Y2HfAs3 [P-3m1]
functional: AM05
E_f: -1.37 eV/atom

HfSn3S3Se5 [P3m1]
functional: SevenNet-0+D3(BJ) (machine-learned potential)
E_f: -0.72 eV/atom

LuCuSe2 [R-3m]
functional: rev-vdW-DF2
E_f: -1.06 eV/atom

Mg2SnGeAsP3 [P1]
functional: r2SCAN
E_f: -0.40 eV/atom

LiO [P42/mmc]
functional: RPA@r2SCAN
remark: doubtful: it includes the strain energy of another functional's geometry
E_f: -1.16 eV/atom
observed: Li2O2 (P63/mmc): formation enthalpy -634.3 kJ/mol (298 K)

B2 FeSi
functional: RPA@r2SCAN
E_f: -0.28 eV/atom
observed: FeSi (P213): formation enthalpy -18.8 kcal/mol (293 K, aluminium solution calorimetry)

Ba3S2Se [P-3m1]
functional: AM05
remark: doubtful: it includes the strain energy of another functional's geometry
E_f: -2.23 eV/atom

K2AlTlTe4 [I-42m]
functional: BEEF-vdW
E_f: -0.66 eV/atom

Li2Ba2ZrS5 [C2/m]
functional: PET-OMat-S (machine-learned potential)
E_f: -1.75 eV/atom

Bi2Sn2O7 [C2/m]
functional: PBEsol
E_f: -1.37 eV/atom

CaZrSb [P4/nmm]
functional: r2SCAN
E_f: -0.93 eV/atom

Sc2IrAg [Fm-3m]
functional: LDA
E_f: -0.69 eV/atom

LuScSe2BrCl [Pmm2]
functional: LDA
E_f: -1.96 eV/atom

InCu2PSe4 [I-42m]
functional: WC
E_f: -0.11 eV/atom

Cd2HgZnTeSe2S [Pm]
functional: SevenNet-l3i5 (machine-learned potential)
E_f: -0.49 eV/atom

HfZnCuAl [F-43m]
functional: MACE-MPA-0 (machine-learned potential)
E_f: -0.18 eV/atom

LaScCu2 [P4/mmm]
functional: PET-OMat-S (machine-learned potential)
E_f: -0.18 eV/atom

Li2MgBr4 [Cmmm]
functional: PET-OMat-S (machine-learned potential)
E_f: -1.65 eV/atom

RuCu4 [R-3m]
functional: HSE06
E_f: 0.15 eV/atom

Hg5Cu [P4/mmm]
functional: HSE06
E_f: 0.07 eV/atom

Ga2B2P3Sb [R3m]
functional: HSE06
E_f: -0.15 eV/atom

Fe2Co4NiPtB4 [Amm2]
functional: PBEsol
E_f: -0.25 eV/atom

K5H4F [Immm]
functional: PBEsol
E_f: -0.72 eV/atom

NaZnCdAlSe3S [P1]
functional: HSE06
E_f: -1.01 eV/atom

Li4OI2 [I4/mmm]
functional: LDA
remark: doubtful: it includes the strain energy of another functional's geometry
E_f: -1.75 eV/atom

SrSn3O4 [P-62c]
functional: HSE06
E_f: -1.66 eV/atom

MgMoPd6 [P4/mmm]
functional: PET-OMAD-S (machine-learned potential)
E_f: -0.32 eV/atom

Mg3Cd3S4Se2 [P4mm]
functional: r2SCAN
E_f: -1.13 eV/atom

BaMgPtO3 [C2/m]
functional: MACE-MPA-0 (machine-learned potential)
E_f: -1.84 eV/atom

Ba2ZnO2ClBr [I4mm]
functional: LDA
remark: doubtful: it includes the strain energy of another functional's geometry
E_f: -2.50 eV/atom

Sc2SeTe [R-3m]
functional: HSE06
remark: doubtful: it includes the strain energy of another functional's geometry
E_f: -1.52 eV/atom

CdGeTeO6 [P312]
functional: SevenNet-l3i5 (machine-learned potential)
E_f: -1.28 eV/atom